Computed values

Formula & Space group & System & Method & max. principal κ_L (600 K, BTE, r2SCAN) [W m⁻¹ K⁻¹] & κ_L (avg., isotopically pure, 600 K, r2SCAN-BTE) [W m⁻¹ K⁻¹] & Four-phonon (4ph) share of scattering among the phonons responsible for heat transport at 600 K from the Peierls–Boltzmann equation in r2SCAN [%] & MFP below which phonons contribute 50% of κ_lat at 600 K (r²SCAN, BTE) [nm] & κ_L along a at 600 K (BTE, r2SCAN) [W m⁻¹ K⁻¹] & κ_lat,b (600 K, BTE, r2SCAN) [W m⁻¹ K⁻¹] \\
\hline
rock salt quicklime & Fm3̄m & temperature: 600 & DFT (r2SCAN) & 12.35 & 12.54 & 19.0 & 13.3 & 12.35 & 12.35 \\
monoclinic lanthanum tantalate & P2₁/c & temperature: 600 & DFT (r2SCAN) & 2.52 & 1.84 & 16.0 & 3.3 & 1.34 & 1.69 \\